Calculations on S substituting for Se in La2AsSe in P4/mmm (1 in 8) with r2SCAN yield a lattice constant a of 4.342 Å, a c-axis length of 6.130 Å, an average nearest-neighbor distance at the 6-coordinate dopant site of 3.012 Å and a volume change per atom of -0.585 %.
Calculations on CaYAgTe3 in Cmcm with PBEsol yield an electron effective mass of 0.58 m₀.
Calculations on substitutional nickel on the cobalt site (site 1 of 2) in RuCo2CuAl4 intermetallic in P4/mmm, #123 (1-in-8 replacement) with PBEsol yield a N(E) within ~0.4 eV of EF of 0.358 states/eV per atom.
With optPBE-vdW, we obtain for YbZnSn intermetallic in P63mc, #186 (remark: doubtful: it includes the strain energy of another functional's geometry) a formation energy from the elements of -0.60 eV atom⁻¹.
Calculations on substitutional magnesium on the bismuth site (12-fold site) in In5Sn2Bi5 intermetallic in C2/m, #12 (1-in-15 replacement) with r2SCAN (remark: doubtful: it includes the strain energy of another functional's geometry) yield an energy of substitution of -0.18 eV.
With PET-OMat-S (machine-learned potential), we obtain for substitutional tin on the aluminum site (next to 1 As and 3 P) in Al3As3In2P2 in Cm, #8 (1-in-15 replacement) an energy of substitution of 1.22 eV.
Calculations on RuCuGa2 intermetallic in P4/mmm, #123 with PBEsol yield a θD from elastic constants of 363.5 K.
Calculations on La substituting for Ca (6-fold site) in Ca4PdO6 in R-3c (1 in 16) with r2SCAN+D3(BJ) yield a total magnetization of the cell of 1 Bohr magnetons and a maximum local spin moment of 0.261 Bohr magnetons.